Simulation summary

* tetragonal CdCaO₂ (110) (P4/mmm): r²SCAN surface energy 0.77 J/m²
* tetragonal Ba₃O₄ (I4/mmm): r²SCAN density 5.73 g/cm³, energy above competing phases 33 meV/atom, cohesive energy 4.94 eV/atom
* triclinic V₈TaSn₂GdO₂₈ (P1̄): r²SCAN (remark: the magnetic order is undecided) largest atomic moment 6.85 μB, magnetisation 0.12 T, lead of parallel spins over the best other order 0.0 meV per magnetic atom
* tetragonal NbK₂O₃F (I4mm): HSE formation energy -2.66 eV per atom